Computed values

| Crystal | Symmetry | Functional | Result |
|---|---|---|---|
| ScNi₂Al | P6₃/mmc | r²SCAN | quadrupole coupling size (Ni) 8.85 MHz; highest NQR line (Ni) 4.42 MHz; field gradient Vzz (Al) -2.41 ×10²¹ V/m²; field gradient's asymmetry (Al) 0.00; quadrupole coupling size (Al) 8.53 MHz; highest NQR line (Al) 2.56 MHz |
| CuZnIrO4 | Imma | r2SCAN+U | quadrupole coupling size (Zn) 3.81 MHz; highest NQR line (Zn) 1.13 MHz |
| KLiHg2F8 | P-1 | r²SCAN | quadrupole coupling size (Li) 0.063 MHz; highest NQR line (Li) 0.034 MHz |
| Ba₄Bi₃MnO₁₂ | Im-3m | r²SCAN | quadrupole coupling size (Bi) 124 MHz; highest NQR line (Bi) 20.6 MHz; field gradient Vzz (Mn) 0.00 ×10²¹ V/m² |
| Sc₃Cu₂Ga₂ | Immm | r²SCAN | quadrupole coupling size (Ga) 42.6 MHz; highest NQR line (Ga) 22.0 MHz |
| SrNpIrO₆ | P-31c | r2SCAN+U | quadrupole coupling size (O) 5.03 MHz; highest NQR line (O) 1.42 MHz |
| La₂Pt₃GaSn₄ | P-4m2 | r²SCAN | quadrupole coupling size (Ga) 35.8 MHz; highest NQR line (Ga) 17.9 MHz |
| Ba₂Pt₄BiSb₃ | P-4m2 | r2SCAN+rVV10 | quadrupole coupling size (Bi) 466 MHz; highest NQR line (Bi) 77.6 MHz |
| Sc₃Mg₂Cu | P4/mmm | r²SCAN | quadrupole coupling size (Cu) 2.66 MHz; highest NQR line (Cu) 1.33 MHz |
| NiCu | Cmmm | r²SCAN | quadrupole coupling size (Cu) 2.07 MHz; highest NQR line (Cu) 1.03 MHz |
| CoIn(BO₃)₂ | R-3 | r2SCAN+U | quadrupole coupling size (In) 91.8 MHz; highest NQR line (In) 15.3 MHz; field gradient Vzz (B) 2.80 ×10²¹ V/m²; field gradient's asymmetry (B) 0.00; quadrupole coupling size (B) 2.75 MHz; highest NQR line (B) 1.38 MHz |
| Ca2Au4Zn3Ge | P-4m2 | r²SCAN | quadrupole coupling size (Ge) 16.1 MHz; highest NQR line (Ge) 2.68 MHz |